r²SCAN run on RuIr2 (#164) finished: absorption cross section per unit volume of a small sphere in water from 400 to 700 nm = 6.6 μm²/μm³, absorption cross section per unit volume of a small sphere in water from 700 to 1350 nm = 1.9 μm²/μm³
r²SCAN run on MoRuP (#62) finished: absorption cross section per unit volume of a small sphere in water from 400 to 700 nm = 9.3 μm²/μm³, absorption cross section per unit volume of a small sphere in water from 700 to 1350 nm = 2.8 μm²/μm³
r²SCAN run on CaNi2As2 (#139) finished: absorption cross section per unit volume of a small sphere in water from 400 to 700 nm = 23 μm²/μm³, absorption cross section per unit volume of a small sphere in water from 700 to 1350 nm = 8.3 μm²/μm³
r²SCAN run on Zr4PN2 (#63) finished: absorption cross section per unit volume of a small sphere in water from 400 to 700 nm = 17 μm²/μm³, absorption cross section per unit volume of a small sphere in water from 700 to 1350 nm = 4.7 μm²/μm³
r²SCAN run on Y2Pd6P (#225) finished: absorption cross section per unit volume of a small sphere in water from 400 to 700 nm = 16 μm²/μm³, absorption cross section per unit volume of a small sphere in water from 700 to 1350 nm = 10 μm²/μm³
r²SCAN run on Y2ScRh3 (#65) finished: absorption cross section per unit volume of a small sphere in water from 400 to 700 nm = 23 μm²/μm³, absorption cross section per unit volume of a small sphere in water from 700 to 1350 nm = 6.3 μm²/μm³
r²SCAN run on Co3FeS4 (P-43m) finished: absorption cross section per unit volume of a small sphere in water from 400 to 700 nm = 21 μm²/μm³, absorption cross section per unit volume of a small sphere in water from 700 to 1350 nm = 5.5 μm²/μm³
r²SCAN run on ScRu2Si (Fm-3m) finished: absorption cross section per unit volume of a small sphere in water from 400 to 700 nm = 11 μm²/μm³, absorption cross section per unit volume of a small sphere in water from 700 to 1350 nm = 10 μm²/μm³
r²SCAN run on NiRu2Al3 (#65) finished: absorption cross section per unit volume of a small sphere in water from 400 to 700 nm = 18 μm²/μm³, absorption cross section per unit volume of a small sphere in water from 700 to 1350 nm = 7.4 μm²/μm³
r²SCAN run on TiTa3In2C2 (#156) finished: absorption cross section per unit volume of a small sphere in water from 400 to 700 nm = 11 μm²/μm³, absorption cross section per unit volume of a small sphere in water from 700 to 1350 nm = 5.4 μm²/μm³
r2SCAN+rVV10 run on LaRhBr (#166) finished: absorption cross section per unit volume of a small sphere in water from 400 to 700 nm = 17 μm²/μm³, absorption cross section per unit volume of a small sphere in water from 700 to 1350 nm = 1.5 μm²/μm³
r²SCAN run on Ta2Ni2Ga (#65) finished: absorption cross section per unit volume of a small sphere in water from 400 to 700 nm = 12 μm²/μm³, absorption cross section per unit volume of a small sphere in water from 700 to 1350 nm = 4.7 μm²/μm³
r²SCAN run on Sr2Ir3AuGa4 (#115) finished: absorption cross section per unit volume of a small sphere in water from 400 to 700 nm = 19 μm²/μm³, absorption cross section per unit volume of a small sphere in water from 700 to 1350 nm = 5.1 μm²/μm³
r²SCAN run on SrNi2Cu (R3m) finished: absorption cross section per unit volume of a small sphere in water from 400 to 700 nm = 17 μm²/μm³, absorption cross section per unit volume of a small sphere in water from 700 to 1350 nm = 5.7 μm²/μm³
r²SCAN run on LuRu (Pm-3m) finished: absorption cross section per unit volume of a small sphere in water from 400 to 700 nm = 20 μm²/μm³, absorption cross section per unit volume of a small sphere in water from 700 to 1350 nm = 9.4 μm²/μm³
r²SCAN run on Ca2Au (#12) finished: absorption cross section per unit volume of a small sphere in water from 400 to 700 nm = 61 μm²/μm³, absorption cross section per unit volume of a small sphere in water from 700 to 1350 nm = 5.2 μm²/μm³
r2SCAN+rVV10 run on GdPtBi (F-43m) finished: absorption cross section per unit volume of a small sphere in water from 400 to 700 nm = 12 μm²/μm³, absorption cross section per unit volume of a small sphere in water from 700 to 1350 nm = 2.5 μm²/μm³
r²SCAN run on TiTaC2 (#166) finished: absorption cross section per unit volume of a small sphere in water from 400 to 700 nm = 12 μm²/μm³, absorption cross section per unit volume of a small sphere in water from 700 to 1350 nm = 12 μm²/μm³
r²SCAN run on Sr2Mg2Cu (C2/c) finished: absorption cross section per unit volume of a small sphere in water from 400 to 700 nm = 37 μm²/μm³, absorption cross section per unit volume of a small sphere in water from 700 to 1350 nm = 4.8 μm²/μm³
r2SCAN+U run on K2FeIrO6 (#225) finished: absorption cross section per unit volume of a small sphere in water from 400 to 700 nm = 24 μm²/μm³, absorption cross section per unit volume of a small sphere in water from 700 to 1350 nm = 9.2 μm²/μm³
r²SCAN run on V2PtGe (#123) finished: absorption cross section per unit volume of a small sphere in water from 400 to 700 nm = 13 μm²/μm³, absorption cross section per unit volume of a small sphere in water from 700 to 1350 nm = 4.8 μm²/μm³
r²SCAN run on YRhPtAu (Pmmm) finished: absorption cross section per unit volume of a small sphere in water from 400 to 700 nm = 10 μm²/μm³, absorption cross section per unit volume of a small sphere in water from 700 to 1350 nm = 5.3 μm²/μm³
r²SCAN run on Mn2FeAuN (P4/mmm) finished: absorption cross section per unit volume of a small sphere in water from 400 to 700 nm = 14 μm²/μm³, absorption cross section per unit volume of a small sphere in water from 700 to 1350 nm = 5.8 μm²/μm³
r²SCAN run on LiPd3Ga (#63) finished: absorption cross section per unit volume of a small sphere in water from 400 to 700 nm = 22 μm²/μm³, absorption cross section per unit volume of a small sphere in water from 700 to 1350 nm = 4.7 μm²/μm³
r²SCAN run on LaNi2Al9 (#141) finished: absorption cross section per unit volume of a small sphere in water from 400 to 700 nm = 12 μm²/μm³, absorption cross section per unit volume of a small sphere in water from 700 to 1350 nm = 3.2 μm²/μm³
r²SCAN run on Sc2Ni2Zn (#15) finished: absorption cross section per unit volume of a small sphere in water from 400 to 700 nm = 17 μm²/μm³, absorption cross section per unit volume of a small sphere in water from 700 to 1350 nm = 5.3 μm²/μm³
r²SCAN run on EuAl2Si2 (#164) finished: absorption cross section per unit volume of a small sphere in water from 400 to 700 nm = 7.5 μm²/μm³, absorption cross section per unit volume of a small sphere in water from 700 to 1350 nm = 4.7 μm²/μm³
r²SCAN run on V3Zn (#65) finished: absorption cross section per unit volume of a small sphere in water from 400 to 700 nm = 12 μm²/μm³, absorption cross section per unit volume of a small sphere in water from 700 to 1350 nm = 4.8 μm²/μm³
r²SCAN run on Zr2TiN2 (#12) finished: absorption cross section per unit volume of a small sphere in water from 400 to 700 nm = 17 μm²/μm³, absorption cross section per unit volume of a small sphere in water from 700 to 1350 nm = 5.3 μm²/μm³
r²SCAN run on Ca2AgAu (#26) finished: absorption cross section per unit volume of a small sphere in water from 400 to 700 nm = 38 μm²/μm³, absorption cross section per unit volume of a small sphere in water from 700 to 1350 nm = 5.4 μm²/μm³
r²SCAN run on SrLa5 (#123) finished: absorption cross section per unit volume of a small sphere in water from 400 to 700 nm = 18 μm²/μm³, absorption cross section per unit volume of a small sphere in water from 700 to 1350 nm = 3.9 μm²/μm³
r²SCAN run on LaEuIr2B2N2 (P4mm) finished: absorption cross section per unit volume of a small sphere in water from 400 to 700 nm = 20 μm²/μm³, absorption cross section per unit volume of a small sphere in water from 700 to 1350 nm = 7.6 μm²/μm³